Calculated properties

Ag$_{2}$Cu$_{3}$Ni (P$\bar{3}$m1) / EAM (force field) / lowest ω$_{opt}$(Γ) (< 0 if imaginary) 42.51 1/cm
NbZr$_{2}$N$_{3}$ (Immm) / HSE06 / formation energy from the elements -1.59 eV atom⁻¹
scandium trialuminide (ScAl$_{3}$) (R$\bar{3}$m) / MS-B86bl / mean atomic volume 17.5 Å^3/atom
rhodium aluminide (RhAl) (P4$_{2}$/mmc) / PBEsol / mean atomic volume 13.9 Å^3/atom
CuNi2Co3 (P4/mmm) / LDA / net spin moment 1.01 μ_B/atom
K$_{2}$HSI (P2$_{1}$/m) / TM / mean atomic volume 30.2 Å^3/atom
Fe6ZnGe (P4/mmm), +0.8% biaxial strain in the (001) plane / r2SCAN / lowest ω$_{opt}$(Γ) (< 0 if imaginary) 155.7 1/cm
ZrS (P4/nmm), +1.6% biaxial strain in the (110) plane, other dimensions held / HSE06 / calculated band gap E$_{g}$ 0.00 eV [expt.: unstrained ZrS (NaCl type, Fm-3m): band gap = 0 eV (a metal, no gap)]
RbSiH$_{2}$ (C2) / r2SCAN / ε$_{∞}$ (isotropic average) 3.180 / zero-frequency electronic refractive index (directional average) 1.783
SnTa$_{5}$ (Cmmm) / OFR2 / formation energy from the elements -0.03 eV atom⁻¹
titanium orthosilicate (TiSiO$_{4}$) (Cmmm) / PBEsol / calculated band gap E$_{g}$ 1.08 eV
Ge$_{6}$SiO$_{8}$ (F$\bar{4}$3m) / PBEsol / lowest ω$_{opt}$(Γ) (< 0 if imaginary) -126.4 1/cm
AlZnNi$_{4}$Zr$_{2}$ (P$\bar{3}$m1) / BEEF-vdW / mean atomic volume 14.9 Å^3/atom
GeSi$_{5}$ (Imm2) / PBEsol / calculated band gap E$_{g}$ 0.44 eV
ordered Mg$_{0.5}$Zn$_{0.25}$Cd$_{0.25}$Se (Cm) / r2SCAN / ε$_{∞}$ (isotropic average) 5.203 / zero-frequency electronic refractive index (directional average) 2.281
Al$_{3}$Cu$_{2}$CoCa$_{3}$Sr$_{3}$ (Cm), at 2 GPa / r²SCAN+rVV10 / electronic DOS in a window of about ±0.4 eV centered on the Fermi energy 0.820 states/eV per atom
Zr3Sc3Ru2Pd4 (I4/mmm), -0.8% biaxial strain in the (110) plane / TM / calculated band gap E$_{g}$ 0.00 eV
ZrHf$_{2}$CN$_{2}$ (I4/mmm) / r2SCAN / electron-phonon resistivity at 300 K 14.2 μΩ cm
titanium monocarbide (TiC) (P$\bar{6}$m2) / PBEsol / formation energy from the elements -0.22 eV atom⁻¹ [expt.: TiC (Fm-3m): formation enthalpy = -184.5 kJ/mol (298 K)]
SrNbF7 (P21/m) / r2SCAN / ε$_{∞}$ (isotropic average) 2.478 / zero-frequency electronic refractive index (directional average) 1.574
HgCd₂SeTeS (C2, no. 5) / Stillinger-Weber (force field) / Voigt–Reuss–Hill shear modulus 24.88 GPa / isotropic Young's modulus in the Voigt–Reuss–Hill (VRH) scheme 64.29 GPa / highest zone-center phonon frequency of the computed cell 352.5 1/cm / ΔH$_{mix}$ relative to Cd$_{2}$HgSeTe$_{2}$ (Imm2) and Cd$_{2}$HgSeS$_{2}$ (Imm2) 9.479 meV per atom / Hill-averaged Poisson ratio 0.292 / polycrystalline longitudinal sound velocity 3.637 km s⁻¹
Nb$_{3}$V$_{4}$ (I4/mmm) / r²SCAN+SOC / mean atomic volume 15.4 Å^3/atom
PtHf$_{2}$S$_{6}$ (P$\bar{3}$m1) / rVV10 / calculated band gap E$_{g}$ 0.71 eV
GaPt$_{2}$Zr$_{2}$As (I$\bar{4}$2d) / PBEsol / second-order elastic constant C$_{13}$ 123.7 GPa / second-order elastic constant C$_{33}$ 207.0 GPa / second-order elastic constant C$_{44}$ 69.38 GPa / Hill-averaged Poisson ratio 0.333 / polycrystalline longitudinal sound velocity 4.715 km s⁻¹ / polycrystalline shear wave velocity 2.360 km s⁻¹